intermetallic Sr$_{2}$AuAl$_{7}$ [P4mm] was studied in r2SCAN, where its interband contribution to ε$_{2}$ at 3 eV equals 19 and its interband contribution to ε$_{2}$ at 5 eV equals 4.3.